Calculations on Ba$_2$Co$_4$Nd$_2$O$_{11}$ [P2/m] with r2SCAN+U yield an ε$_1$ at 633 nm of 5.3 and an absorptive part ε$_2$ of the complex permittivity for 633 nm light of 3.7.

With r2SCAN+rVV10, we obtain for CdCl$_6$RbRh [P312] a Rb 4p orbital occupancy per atom of 6.0, a rubidium 4p band centre (filled states only, valence band top at zero) of -9.39 eV, a Cd 4d orbital occupancy per atom of 10, a cadmium 4d band centre (filled states only, valence band top at zero) of -7.13 eV, a Rh 4d orbital occupancy per atom of 7.6 and a rhodium 4d band centre (filled states only, valence band top at zero) of -1.93 eV.

With r2SCAN meta-GGA, we obtain for N$_2$NbV$_4$ [C2/m] a Nb 4d orbital occupancy per atom of 4.3, a niobium 4d band centre (filled states only, Fermi level at zero) of -2.07 eV, a V 3d orbital occupancy per atom of 3.7, a vanadium 3d band centre (filled states only, Fermi level at zero) of -2.45 eV, a N 2p orbital occupancy per atom of 4.1 and a nitrogen 2p band centre (filled states only, Fermi level at zero) of -6.49 eV.

With r2SCAN meta-GGA, we obtain for K$_3$NO$_3$ [I4cm] an ab-plane effective electron mass of 14 m_0 and a conduction-band effective mass along c of 22 m_0.

With r2SCAN meta-GGA, we obtain for Sc$_3$TiZr$_4$ [Pmm2] a shear modulus G of 39.9 GPa, an E-modulus of 102 GPa, a Poisson ratio of 0.28, a density ρ of 4.99 g cm⁻³, a bulk modulus −V(∂P/∂V) of 78.2 GPa and a universal elastic anisotropy index of 0.05.

With r2SCAN meta-GGA, we obtain for Ag$_3$Au$_4$Ga [I4/mmm] an Ag 4d orbital occupancy per atom of 9.9, a silver 4d band centre (filled states only, Fermi level at zero) of -4.72 eV, an Au 5d orbital occupancy per atom of 9.7, a gold 5d band centre (filled states only, Fermi level at zero) of -4.55 eV, a Ga 4s orbital occupancy per atom of 1.5 and a gallium 4s band centre (filled states only, Fermi level at zero) of -6.37 eV.

With r2SCAN meta-GGA, we obtain for GaNi$_4$Sc [Cmmm] an average Sc Bader charge of 1.65 e, an average Ni Bader charge of -0.44 e and an average Ga Bader charge of 0.11 e.

With r2SCAN meta-GGA, we obtain for Ba$_3$Fe$_2$Sn$_7$ [Cmmm] a heat of formation of -0.33 eV/atom.

Calculations on C$_8$H$_{12}$N$_2$O$_3$ [P2$_1$] with r2SCAN+rVV10 yield a density-of-states mass of conduction electrons of 1.6 m_0, a N$_C$ (300 K) of 4.9e+19 cm^-3, an energy separation to the next conduction band of 0.12 eV, a m$_h$* of 4.1 m_0, a valence-band density-of-states effective mass of 5.7 m_0 and a valence band effective density of states N$_v$ at 300 K of 3.4e+20 cm^-3.

With r2SCAN+rVV10, we obtain for Li8NpTe6 [R-3] a tellurium 5p band centre (filled states only, valence band top at zero) of -1.33 eV.

With r2SCAN+rVV10, we obtain for AsSn$_3$Te$_4$Y$_8$ [R$\bar{3}$m] an imaginary part of the interband dielectric function at 3 eV of 9.0 and an imaginary part of the interband dielectric function at 5 eV of 9.1.

Calculations on BeMgS$_2$ [P$\bar{4}$m2] with r2SCAN meta-GGA yield an average Mg Bader charge of 1.67 e, an average Be Bader charge of 1.68 e and an average S Bader charge of -1.67 e.